Calculated properties

When H loss from adsorbed (CH3)3CNH2 to give CH3C(CH2)(CH3)NH2* and H* on Mo(110) after preadsorption of 2.3 C5H5 per nm² (A = 1.75 nm²) is calculated with harmonic transition-state theory on r2SCAN+rVV10//rev-vdW-DF2 (remark: the same calculation in rev-vdW-DF2 missed its lab check on clean surfaces' barriers; any barrier to entering the layer is left out; may be too fast, as any rise to the separated fragments isn't counted), the log10 of the reactive sticking coefficient at 300 °C, neglecting site blocking by the layer is -0.7.
When the reaction Ru(dmpd)2* → Ru(dmpd)* + dmpd* on Ru(0001) precovered with 5.0 O per nm² (1.59 nm² cell, dmpd: 2,4-dimethylpentadienyl) is calculated with harmonic transition-state theory on optB88-vdW//rev-vdW-DF2 (remark: the same calculation in rev-vdW-DF2 missed its lab check on clean surfaces' barriers; any barrier to entering the layer is left out; DFT didn't follow the whole path; may be too fast, as any rise to the separated fragments isn't counted), the log10 of the reactive sticking coefficient at 300 °C, neglecting site blocking by the layer is 0.0.
We ran harmonic transition-state theory on r2SCAN+rVV10//rev-vdW-DF2 on the reaction CH3CH2OH* → CH3CHOH* + H* on Rh(111) precovered with 1.3 hfac per nm² (1.57 nm² cell, hfac: hexafluoroacetylacetonate) (remark: the same calculation in rev-vdW-DF2 missed its lab check on clean surfaces' barriers; any barrier to entering the layer is left out; the slab's lower magnetic state isn't used) and found that its log10 of the reactive sticking coefficient at 300 °C, neglecting site blocking by the layer is 0.0.
When the reaction Al(C2H5)2(Cp)* → Al(C2H5)(Cp)* + C2H5* on Al-terminated NiAl(100) is calculated with harmonic transition-state theory on rev-vdW-DF2 (remark: this method missed its lab check on barriers), the log10 of the reactive sticking coefficient at 300 °C is 0.0.
We ran harmonic transition-state theory on optB88-vdW//rev-vdW-DF2 on the reaction SiH2Cl2* → SiH2Cl* + Cl* on Si-terminated TaSi2(10-12) precovered with 7.9 CH3O per nm² (1.53 nm² cell) (remark: the same calculation in rev-vdW-DF2 missed its lab check on clean surfaces' barriers; the layer has a lower arrangement that the search missed; the saddle has no imaginary mode on a rigid slab; the surface itself rearranges; counts from the reactant's rearranged layer; the top may be too high, as its layer is in a higher form than the reactant's; the search may have missed a lower arrangement of the layer; may include a further rebuilding of the surface; a lower path, on which other bonds change too, may exist; the barrier may be too low, as DFT didn't follow the whole path) and found that its log10 of the reactive sticking coefficient at 300 °C, neglecting site blocking by the layer is -9.9.
When the reaction Ir(MeCp)(chd)* → Ir(MeCp)* + chd* on Ir(211) precovered with 7.7 O per nm² (1.82 nm² cell, chd: 1,3-cyclohexadiene) is calculated with harmonic transition-state theory on rev-vdW-DF2 (remark: this method missed its lab check on clean surfaces' barriers; the barrier may be far too high, as the path may not begin at the reactant's lowest pose; any barrier to entering the layer is left out; DFT didn't follow the whole path; may be too fast, as any rise to the separated fragments isn't counted), the log10 of the reactive sticking coefficient at 300 °C, neglecting site blocking by the layer is 0.0.
When the reaction Ni(dmap)2* → Ni(CH3N(CH3)CHCH(CH3)O)(dmap)* + H* on Ni/Si-terminated NiSi(111) precovered with 5.2 Cl per nm² (1.54 nm² cell, dmap: 1-dimethylamino-2-propoxide) is calculated with harmonic transition-state theory on RPBE//rev-vdW-DF2 (remark: the layer rearranges into a higher form than its reference, and a lower one may exist; the search may have missed a lower arrangement of the layer; may be too fast, as any rise to the separated fragments isn't counted), the log10 of the reactive sticking coefficient at 300 °C, neglecting site blocking by the layer is -20.7.
When the reaction Ni(CH2CHCH2)(Cp)* → Ni(CH2CHCH2)* + (Cp)* on Ni-terminated δ-Ni2Si(100) (axes b < a < c) precovered with 13.4 Si per nm² (A = 1.05 nm²) is calculated with harmonic transition-state theory on r2SCAN+rVV10//rev-vdW-DF2 (remark: the same calculation in rev-vdW-DF2 missed its lab check on clean surfaces' barriers; DFT didn't follow the whole path; may be too fast, as any rise to the separated fragments isn't counted), the log10 of the reactive sticking coefficient at 300 °C is 0.0.
We ran harmonic transition-state theory on RPBE//rev-vdW-DF2 on the reaction Co(CO)3(NO)* → Co(CO)3* + NO* on Co/Si-terminated CoSi(100) precovered with 5.1 CH3 per nm² (1.17 nm² cell) (remark: the barrier may be too high, as the path starts above the reactants' lowest state; the saddle has no imaginary mode on a rigid slab; the surface itself rearranges; the layer rearranges into a higher form than its reference, and a lower one may exist; any barrier to entering the layer is left out; may be too fast, as any rise to the separated fragments isn't counted; further bonds break past the saddle) and found that its log10 of the reactive sticking coefficient at 300 °C, neglecting site blocking by the layer is -13.2.
We ran harmonic transition-state theory on rev-vdW-DF2 on the Si3H8* → SiH3SiHSiH3* + H* step on Si-terminated Mo3Si(110) at a N(CH3)2 precoverage of 3.7 nm⁻² (A = 1.35 nm²) (remark: this method missed its lab check on clean surfaces' barriers; the layer rearranges into a higher form than its reference, and a lower one may exist; the search may have missed a lower arrangement of the layer) and found that its log10 of the reactive sticking coefficient at 300 °C, neglecting site blocking by the layer is 0.0.
When the reaction NbCl5* → NbCl4* + Cl* on Si-terminated NbSi2(10-12) precovered with 16.9 Nb per nm² (1.53 nm² cell) is calculated with harmonic transition-state theory on RPBE//rev-vdW-DF2 (remark: the surface itself rearranges; counts from the reactant's rearranged layer; the top may be too high, as its layer is in a higher form than the reactant's; the layer is metastable; only an estimate, as no saddle converged; may be too fast, as any rise to the separated fragments isn't counted), the log10 of the reactive sticking coefficient at 300 °C is 0.0.
We ran harmonic transition-state theory on RPBE//rev-vdW-DF2 on the reaction Al(CH3CH(CH2)CH3)3* → Al(CH3CH(CH2)CH3)2* + CH3CH(CH2)CH3* on Al-terminated θ-CuAl2(001) precovered with 5.5 I per nm² (1.83 nm² cell) (remark: the surface itself rearranges; the layer rearranges into a higher form than its reference, and a lower one may exist; the search may have missed a lower arrangement of the layer; only an estimate, as no saddle converged; may be too fast, as any rise to the separated fragments isn't counted) and found that its log10 of the reactive sticking coefficient at 300 °C, neglecting site blocking by the layer is -26.7.
When the dissociation of adsorbed WO2Cl2 into adsorbed WOCl2 and O on W-covered, Si-terminated tetragonal WSi2(112) (18.5 W nm⁻²) (A = 1.24 nm²) is calculated with harmonic transition-state theory on RPBE//rev-vdW-DF2 (remark: the barrier may be too high, as the path starts above the reactants' lowest state; the surface itself rearranges; the layer is metastable; only an estimate, as no saddle converged; may be too fast, as any rise to the separated fragments isn't counted; further bonds break past the saddle), the log10 of the reactive sticking coefficient at 300 °C is 0.0.